Calculated properties

crystal & space group & theory & n(Bi 6p) per atom summed over filled states & normalized first moment of the occupied Bi 6p projected density of states about E_F [eV] \\
\hline
Pd14AgBi & P4/mmm & r2SCAN & 2.9 & -4.66 \\